Calculated properties

With LC-ωPBE-D3(BJ)/SMD//B3LYP-D4, we obtain for H3O⁺-mediated Si–O bond hydrolysis in Si(CH3)2(OH)–OH (low-k SiCOH cluster model) in aqueous solution (with 3 extra explicit water molecules and 1 M etchant, via an associative route) (remark: this method missed its lab check; probably too high, as the hydronium must stay beside the bond) a Gibbs energy barrier at 25 °C (largest rise from the reactants or any minimum reached first) of 80.4 kJ/mol and a log10 of the Eyring rate per bond in s⁻¹ (25 °C, 1 mol/L of etchant) of -1.3. With r2SCAN on HSE06 geometries, we obtain for Mg on Si's site next to vanadium (V, which isn't a vacancy) on Si's site in 4H-SiC (P63mc) (4H polytype, charge -2, spin 1/2, on the quasi-cubic site of Si and the quasi-cubic site of Si, about C1 symmetry, nucleus: Si with 4 C at 1.82 to 1.90 Å, 3.05 Å from the atom with the most spin) a net spin on the atom (in its Voronoi cell) of 0.005 electrons. With LAK on r2SCAN geometries, we obtain for an O atom (bonded to 2 In and 1 Ga; 3.78 Å from the defect) at an O vacancy with one H 2.5 Å away (charge -1; as H on metal; the missing O was bonded to 4 In; the metals nearest to the vacant site are In at 1.9 Å, In at 2.0 Å, In at 2.5 Å, In at 2.7 Å and Ga at 3.6 Å) in low-density amorphous InGaZnO4 (5.53 g/cm³) (remark: such values missed their lab check; a learned potential made the glass; metals trap two of the electrons, and in HSE06 such forms are almost never as stable as charge +1; includes a lasting rearrangement of the glass) a quadrupole coupling C_Q of ¹⁷O of 4.62 MHz. With PBE0-D3(BJ) on r2SCAN+rVV10 geometries, we obtain for the reaction Si-O + H2 → Si-H + H-O of one molecule with one Si-O bond in Hf2Si2O5N2 (amorphous) (at one 1.59 Å bond picked as typical, with the attacked Si bonded to 2 O and 2 N, and the leaving O to 1 Si and 1 Hf at an angle of 171° to the bond) (remark: the same calculation in r2SCAN+rVV10 missed its lab check on reaction energies; a learned potential made the glass; the search is unsure in glasses with a metal; the attacked bond doesn't fully break) a reaction energy (from the free gas and the empty glass, negative if favourable) of 1.16 eV. With HSE06 at r2SCAN's lattice, we obtain for Si on Ga's site next to Te on P's site in zinc-blende GaP (F-43m) (charge 0, C3v symmetry, local vibrational mode: the 2nd highest of 3, mostly of atoms other than the defect's Si, 2-fold degenerate, in a phonon gap) (remark: its lab check passed, but had no case like this) a harmonic wavenumber (64-site cell, one k-point) of 326 cm-1. Calculations on the third intermediate in the aqueous cleavage of the Si-N bond of Si(NHSiH3)F2-NHSiH3 (a cluster model of silicon nitride) by two HF (3 further explicit waters, etchant at 1 mol/L, its parts already together, associative path; at this point: adduct) with ωB97M-V/SMD//B3LYP-D4 yield a Si-N Wiberg bond order (bond to the leaving group) of 0.60, an intrinsic atomic orbital charge on the central Si of 1.98 e and an intrinsic atomic orbital charge on the leaving N of -0.99 e. Calculations on CNH2* dissociation into NH2* and C* on the Al-terminated NiAl(100) surface with RPBE//rev-vdW-DF2 (remark: not checked against measurements) yield a reaction energy (each species adsorbed separately) of -2.12 eV. Calculations on a Zn atom (bonded to 4 O; 3.65 Å from the defect) at interstitial H (charge -1; as H on metal; nearest metals Zn at 1.7 Å, Zn at 1.7 Å, Zn at 2.5 Å, Zn at 2.7 Å and In at 3.0 Å) in amorphous 2:1:3 indium-gallium-zinc oxide with LAK on r2SCAN geometries (remark: such values missed their lab check; a learned potential made the glass; usually not the lowest form at this charge; includes a lasting rearrangement of the glass) yield a quadrupole coupling C_Q of ⁶⁷Zn of 37.1 MHz. Calculations on a Sb adatom on Au(100) with DFT (PBEsol) (remark: the same calculation in r2SCAN+rVV10 missed its lab check on barriers) yield a hopping diffusion barrier in the easiest direction of 0.967 eV. Calculations on Ta on Hf's site next to a vacancy of O in HfZrO4 (Pc) (polar orthorhombic phase, Hf and Zr in alternate (001) planes, charge +1, on the O site with 2 Hf at 2.13 to 2.25 Å and 2 Zr at 2.13 to 2.26 Å) with r2SCAN meta-GGA (remark: such values missed their lab check, which had only other elements; the frozen core may make Hf's shifts 10 to 20% too large) yield an initial-state Hf 4f binding-energy shift from the perfect crystal (one atom 2.9 Å from the defect's centre) of -0.06 eV. With rev-vdW-DF2, we obtain for an ordered monolayer of the phosphonic acid C7H9O3P (R-PO(OH)2 → RPO3H* + ½ H2, R = benzyl) on clean Ni(111) (3.85 molecules/nm², 2 per cell) a mean number of bonds to the surface of 3.5 per molecule and a mean bond length from the molecule's O to the surface's Ni of 2.10 Å. With a mean-field microkinetic model on r2SCAN+rVV10//rev-vdW-DF2 (worse than guessing on published processes), we obtain for thermal ALD of Ni2Al3 on Al-terminated Ni2Al3(10-11) from Ni(dmap)2, then Al(CH3CH(CH2)CH3)3 (doses: 10 Pa for 2 s then 100 Pa for 10 s, with 5 s purges, dmap: 1-dimethylamino-2-propoxide) (remark: this model missed its lab check; growth from the precursor alone may be false; the precursor already loosens a ligand as it lands; the model has no sink for the precursor's carbon, so any that stays limits growth; saturation is unsure, as dense layers rebuild the surface; no growth of Ni2Al3, with solid AlN favoured; that may be false, as this functional puts deposition too far uphill; the co-reactant alone keeps depositing its own metal; not yet steady; a gap in growth may be false, as a full layer can jam in the model) a net Al growth per cycle (200 °C) of 0.00 atoms/nm² and a net Ni growth per cycle (200 °C) of 0.012 atoms/nm².